Calculated properties

[DFT-HSE06] CrMn2S3 (C2/m): largest atomic spin magnetic moment = 3.978 Bohr magnetons